compound & system & method & result \\
\hline
AlCl3 adsorbed on Al-terminated RuAl(100) precovered with 2.5 acac per nm² & 1.61 nm² cell, acac: acetylacetonate & rev-vdW-DF2 & shortest bond between an Al atom of the adsorbate and an Al atom of the surface 3.07 Å; shortest adsorbate-to-substrate Cl–Al bond distance 2.38 Å; maximum Al-Cl bond length within the adsorbate 2.42 Å \\
Al(CH3CH(CH2)CH3)(Me-amd) adsorbed on Al-terminated Ni2Al3(10-11) & Me-amd: N,N'-dimethylacetamidinate & rev-vdW-DF2 & shortest bond between an Al atom of the adsorbate and an Al atom of the surface 2.56 Å; shortest adsorbate-to-substrate N–Al bond distance 1.99 Å; shortest adsorbate-to-substrate C–Al bond distance 2.05 Å; maximum Al-C bond length within the adsorbate 2.52 Å; longest C–C bond in the adsorbed species 1.54 Å; intramolecular Al–N bond length of the adsorbed species 1.97 Å \\